Calculated properties

Compound  System  Method  Remark  Activation energy from the adsorbed state [eV]  E(TS) − E(separated reactants) [eV]  Backward activation energy Ea,b [eV]
a-SiO₂ with 4.1 Si-CH₃ groups/nm²  etch step (*O)2Si(CH3)2 + H2O(g) → (*O)Si(CH3)2(OH) + *OH (H2O breaking the Si-O back bond), cleavage of the 1.64 Å bond of the Si initially coordinated by O at 1.64 and 1.65 Å and C at 1.84 and 1.85 Å, cell area 1.45 nm²  HSE06-D3(BJ)//r²SCAN+rVV10 with a CCSD(T) cluster correction  r2SCAN+rVV10 missed its lab check on barriers; a higher saddle may lie on the way; may include the release of crowding strain; one patch of a glass that a learned potential made; one site of one small amorphous model  1.69  1.30  1.58